DFT-HSE06 gives V_O–H complex near the a-HfO$_{2}$/a-Al$_{2}$O$_{3}$ interface (at a depth of 1.9 Å in amorphous HfO$_{2}$ from interface 1) (remark: one site in one model; the defect moves or rebonds away from this site; a lower structure may be missing; the passivant doesn't stay bonded at the defect; a nearby site is lower; a lower state of another sort isn't counted; includes a wider rearrangement of the stack; not checked against measurements) a binding energy (positive if bound) relative to interstitial H 5.8 Å into the amorphous HfO$_{2}$, Fermi level at the VBM of amorphous HfO$_{2}$ of -1.79 eV and an E$_{B}$, positive when bound, relative to interstitial H 5.8 Å deep in amorphous HfO$_{2}$, E$_{F}$ at the centre of the amorphous HfO$_{2}$ gap of -1.79 eV.